First-principles data

Q: What does r²SCAN give for MgScZrS4 (space group Imma)?
A: The orbital-resolved DOS at EF for Sc 3d (eV⁻¹ per Sc atom) is 0.61, the orbital-resolved DOS at EF for Zr 4d (eV⁻¹ per Zr atom) is 1.44 and the orbital-resolved DOS at EF for S 3p (eV⁻¹ per S atom) is 0.071.

Q: What does r²SCAN give for RuLaPF (space group P4/nmm, No. 129)?
A: The orbital-resolved DOS at EF for La 5d (eV⁻¹ per La atom) is 0.92, the orbital-resolved DOS at EF for La 4f (eV⁻¹ per La atom) is 0.22, the orbital-resolved DOS at EF for Ru 4d (eV⁻¹ per Ru atom) is 0.52, the orbital-resolved DOS at EF for P 3p (eV⁻¹ per P atom) is 0.22 and the orbital-resolved DOS at EF for F 2p (eV⁻¹ per F atom) is 0.039.

Task: estimate the r²SCAN result for Ir2La2Si2B (space group C2/m, No. 12).
Answer: orbital-resolved DOS at EF for La 5d (eV⁻¹ per La atom) 0.46, orbital-resolved DOS at EF for La 4f (eV⁻¹ per La atom) 0.082, orbital-resolved DOS at EF for Ir 5d (eV⁻¹ per Ir atom) 0.31, orbital-resolved DOS at EF for Si 3p (eV⁻¹ per Si atom) 0.22 and orbital-resolved DOS at EF for B 2p (eV⁻¹ per B atom) 0.13

Task: estimate the r²SCAN result for In (space group R-3m, No. 166).
Answer: orbital-resolved DOS at EF for In 5s (eV⁻¹ per In atom) 0.13 and orbital-resolved DOS at EF for In 5p (eV⁻¹ per In atom) 0.32

Task: estimate the r²SCAN result for Ga3Zn2 (space group P-3m1, No. 164).
Answer: orbital-resolved DOS at EF for Zn 3d (eV⁻¹ per Zn atom) 0.014, orbital-resolved DOS at EF for Ga 4s (eV⁻¹ per Ga atom) 0.10 and orbital-resolved DOS at EF for Ga 4p (eV⁻¹ per Ga atom) 0.35

Q: What does r²SCAN give for Ba2Zn15In2 (space group R-3m)?
A: The orbital-resolved DOS at EF for Ba 5d (eV⁻¹ per Ba atom) is 0.52, the orbital-resolved DOS at EF for Zn 3d (eV⁻¹ per Zn atom) is 0.004, the orbital-resolved DOS at EF for In 5s (eV⁻¹ per In atom) is 0.017 and the orbital-resolved DOS at EF for In 5p (eV⁻¹ per In atom) is 0.21.

Task: estimate the r²SCAN result for Cu5La5O13 (space group P4/m, No. 83).
Answer: orbital-resolved DOS at EF for La 5d (eV⁻¹ per La atom) 0.007, orbital-resolved DOS at EF for La 4f (eV⁻¹ per La atom) 0.005, orbital-resolved DOS at EF for Cu 3d (eV⁻¹ per Cu atom) 0.22 and orbital-resolved DOS at EF for O 2p (eV⁻¹ per O atom) 0.095

Q: What does r²SCAN give for AgSrBa4 (space group P21/m, No. 11)?
A: The orbital-resolved DOS at EF for Ba 5d (eV⁻¹ per Ba atom) is 0.76, the orbital-resolved DOS at EF for Sr 4d (eV⁻¹ per Sr atom) is 0.60 and the orbital-resolved DOS at EF for Ag 4d (eV⁻¹ per Ag atom) is 0.026.